Simulation summary

compound & symmetry & method & remark & magnetic moment [μB/atom] \\
\hline
CoPt2Fe & R-3m & DFT-PBEsol & doubtful & 1.3 \\